Calculated properties

Li3MgZnAl7Sb4Te8 (#1) by r2SCAN+rVV10 -> net moment 0.0 μB/atom
RhIrB2 (#12) by DFT (r2SCAN) -> net moment 0.0 μB/atom